PBE predicts that orthorhombic AgCuCoSn in Pmm2 has a N(E) within ~0.2 eV of E$_{F}$ of 0.442 states/eV per atom.
r2SCAN+D3(BJ) predicts that cubic LaIn$_{3}$ in Pm-3m (remark: doubtful: the k-mesh, or the interpolation on it, may be too coarse) has a N(E) within ~0.2 eV of E$_{F}$ of 0.497 states/eV per atom and an average band velocity magnitude at E$_{F}$ of 6.255 10⁵ m/s.
PBE gives sc arsenic (remark: doubtful) a N(E) within ~0.2 eV of E$_{F}$ of 0.423 states/eV per atom.
r2SCAN predicts that rhombohedral WAl in R-3m (constrained to the TiAl lattice) has a N(E) within ~0.2 eV of E$_{F}$ of 0.535 states/eV per atom.
revPBE predicts that orthorhombic Ti$_{2}$NbVSi$_{4}$ in Pmm2 has a N(E) within ~0.2 eV of E$_{F}$ of 0.622 states/eV per atom.
PBE gives tetragonal AuIn in P4/mmm (+3% uniaxial strain parallel to [001]) a N(E) within ~0.2 eV of E$_{F}$ of 0.331 states/eV per atom, an energy relative to the unstrained structure of 5.087 meV atom⁻¹ and a uniaxial stress (tension positive) of 2.127 GPa.
revTPSS gives tetragonal Ba$_{3}$Zr$_{3}$In$_{2}$C$_{2}$ in P-4m2 a N(E) within ~0.2 eV of E$_{F}$ of 0.570 states/eV per atom.
PBEsol gives tetragonal InGaS$_{2}$ in P4/mmm a N(E) within ~0.2 eV of E$_{F}$ of 0.357 states/eV per atom.